According to rMS-RPBEl, the (100) surface of YAu2Ga2 (I4/mmm) (4.0 Å film) (remark: doubtful: it includes the strain energy of another functional's geometry) has a surface energy of 1.10 J/m^2. At the DFT-r2SCAN level, a gallium-on-gold substitution (GaAu) (site 4 of 5) in Mg$_3$Au$_{12}$In (P4/mmm) (substitution level 1/24) shows an electronic density of states near the Fermi level (within about 0.4 eV) of 0.314 states/eV per atom. According to SOGGA11, Al$_2$SnI$_2$Br$_4$ (P1) has a direction-averaged hole mass m$_h$ (harmonic mean) of 1.652 m_e. According to DFT-r2SCAN, Cs$_2$ZnSnTe$_2$Se$_2$ (C2) has an average volume per atom of 36.2 Å^3/atom. At the DFT-r2SCAN level, RuCu$_2$Al$_3$ (P4/mmm) shows an electronic density of states near the Fermi level (within about 0.2 eV) of 0.176 states/eV per atom. At the DFT-r2SCAN level, NbNi$_2$Al$_5$ (C2/m) shows a unit cell dimension a of 5.584 Å, a unit-cell edge length b of 5.582 Å and a c of 7.613 Å. At the r2SCAN+SOC level, a gold-on-platinum substitution (AuPt) (10-fold site) in Fe3C-type Pt$_3$Si (4.17% Au doping) shows an electronic density of states near the Fermi level (within about 0.4 eV) of 0.308 states/eV per atom. According to GAM, the (110) surface of K2MnHgCl6 (P-1) (7.2 Å film) (remark: not the ground state; doubtful: the cells may differ in a second way, such as a distortion that only some of them made, so their differences needn't come from the stated change) has a computed VBM–CBM gap of 2.70 eV. At the AM05 level, a neutral vacancy on the aluminum sublattice (VAl) (site 1 of 2) in AlB$_2$N$_3$ (Pm) (48-atom simulation cell) shows a total spin moment per cell of 2.964 Bohr magnetons and a maximum site-projected spin moment of 0.519 Bohr magnetons. At the DFT-PBEsol level, MnFe$_4$Co$_6$Ge (Imm2) shows a net magnetic moment μ of 1.94 μB per atom. At the r2SCAN+rVV10 level, a (10-11)-oriented surface of LaZn$_2$As$_2$ (P-3m1) (9.7 Å thick layer) shows an electronic density of states near the Fermi level (within about 0.2 eV) of 0.412 states/eV per atom. At the DFT-PBEsol level, GaB2P3 (Imm2) (remark: without LO-TO splitting) shows an ω$_{max}$(Γ) of 741 cm-1. According to DFT-HSE06, a (100)-oriented surface of Ni$_5$Ga$_2$Sb (I4/mmm) (5.6 Å thick layer) has an electronic density of states near the Fermi level (within about 0.2 eV) of 0.397 states/eV per atom. At the vdW-DF3-opt1 level, a (100)-oriented surface of Rb$_2$NiSb$_2$ (Cmcm) (14.7 Å thick layer) shows an E$_{vac}$ − E$_{CBM}$ of 2.75 eV. At the N12-SX level, a (100)-oriented surface of ordered Cd$_{0.8}$Zn$_{0.2}$Te (I-4) (20.2 Å thick layer) shows a computed minimum direct energy gap of 1.627 eV. In experiments on Cd0.8Zn0.2Te (alloy, F-43m), the optical gap is 1.57 eV (300 K, transmission cut-on energy, optical transmission). According to DFT (LDA), an iridium-on-ruthenium substitution (IrRu) (site 2 of 3) in Ca$_2$Ru$_3$O$_8$ (P1) (substitution level 1/6) (remark: doubtful: it includes the strain energy of another functional's geometry) has an energy of substitution of 0.77 eV. At the r2SCAN+D4 level, CuIn3 (P21/m) shows an average volume per atom of 21.3 Å^3/atom. At the HSE12s level, a (100)-oriented surface of MgNi$_2$Si$_2$ (I4/mmm) (9.5 Å thick layer) shows a computed VBM–CBM gap of 0.00 eV. At the DFT-r2SCAN level, Ga$_{14}$Se$_7$BiTe$_{13}$ (P1) shows a unit cell dimension a of 10.24 Å, a unit-cell edge length b of 10.99 Å and a c of 11.10 Å. At the DFT-r2SCAN level, the (11-20) surface of RaCd2P2 (P-3m1) (11.0 Å film) shows an E$_{vac}$ − E$_{CBM}$ of 3.03 eV. According to DFT-PBEsol, a cobalt-on-aluminum substitution (CoAl) in 3R-copper(I) aluminate (substitution level 1/16) has a computed maximum bandgap in the neighbourhood of the Fermi energy of 1.338 eV and a computed HOMO-LUMO energy gap ΔE$_{HL}$ of 1.338 eV. At the DFT-r2SCAN level, a titanium-on-indium substitution (TiIn) in 3R-silver indium oxide (substitution level 1/7) shows an energy of substitution of -3.34 eV. According to SevenNet-0 (machine-learned potential), CaYS2 (P63/mmc) has a G$_{Hill}$ of 31.99 GPa, a Hill-averaged Young's modulus of 83.04 GPa, a C11 of 103.7 GPa, a C12 of 43.96 GPa, a C13 of 50.34 GPa and a C33 of 123.4 GPa. At the r2SCAN+rVV10 level, a tellurium-on-arsenic substitution (TeAs) in In$_2$Al$_2$P$_3$As (Fmm2) (substitution level 1/4) shows a computed maximum bandgap in the neighbourhood of the Fermi energy of 1.474 eV and a computed HOMO-LUMO energy gap ΔE$_{HL}$ of 0.000 eV. At the SevenNet-l3i5 (machine-learned potential) level, Sc$_3$RuAl$_3$Sn$_2$ (P-62m) shows a lowest Γ-point phonon frequency excluding acoustic modes (imaginary reported as negative) of 97.35 cm-1. According to DFT (LDA), a nanosheet of HfSnS$_4$ (P2$_1$/m) (1 ML) has a VBM depth below vacuum of 6.74 eV. At the optB88-vdW level, Ag substituting for Ni in Hf2NiAsP (P63/mmc) (1 in 6) shows an electronic density of states near the Fermi level (within about 0.4 eV) of 0.306 states/eV per atom. At the DFT-PBEsol level, a tin-on-indium substitution (SnIn) (site 2 of 2) in In$_2$Ga$_6$AsSb$_7$ (P1) (substitution level 1/6) (remark: doubtful) shows an energy of substitution of 0.41 eV. According to PBEsol+DMFT, Co$_4$Pd (R-3m) has a maximum long-time d-shell magnetic moment in the paramagnetic phase of 1.035 Bohr magnetons, a maximum instantaneous local moment of a d shell of 1.701 Bohr magnetons and a QP mass enhancement of 2.469. According to r2SCAN+rVV10, a (100)-oriented surface of Sc$_4$Ge$_2$O (I4/mmm) (10.3 Å thick layer) has a workfunction of 3.35 eV. According to DFT-PBEsol, Sc$_6$PtTe$_2$ (P-62m) has an average volume per atom of 21.5 Å^3/atom. According to DFT-PBEsol, a (010)-oriented surface of GeSiC (Cm) (8.3 Å thick layer) has a workfunction of 4.43 eV.